Mo4IrPt2Ag (Pmm2) | DFT (PBE) | formation enthalpy: -0.10 eV/atom
Ge3C (P3m1) | PBE+D3(BJ) | formation enthalpy: 0.54 eV/atom